DFT results

- lattice diffusion of Ni in Cu: PBEsol (remark: the same calculation in r2SCAN missed its lab check) migration barrier of the pair of substitutional Ni and a vacancy on Cu sites 1.14 eV